Computed values

Compound, Symmetry, Case, Theory, Remark, Result
orthorhombic La5Cu6 intermetallic, Cmmm, -, r2SCAN, the magnetic order is undecided, magnetization M 0.09 μB/atom
W4MoO12, I4/mmm, (100) surface, r2SCAN, -, surface energy per unit area 0.91 J/m^2